Calculated properties

With GGA-PBEsol, we obtain for TaW3Mo4 [Immm] a D(E) averaged from about 0.2 eV below to about 0.2 eV above EF of 0.495 states/eV per atom.
With r²SCAN, we obtain for the neutral point defect V_{Cl} (site 1 of 2) in CdCl6Na2Pb [R3] (30-site supercell, all Δμ = 0 relative to the elemental phases) a formation enthalpy of 3.6 eV.
With GGA-PBEsol, we obtain for the (11-20) surface plane of C2P2Ti3V [P3m1] (thickness t = 7.8 Å) a surface energy of 2.6 J/m^2.
Calculations on the neutral point defect V_{Se} (site 2 of 3) in Pb7Se3Te4 [Cm] (supercell of 42 atoms) with HSE yield a calculated maximum gap around the Fermi energy of 0.795 eV and a calculated HOMO-LUMO energy gap ΔEHL of 0.795 eV.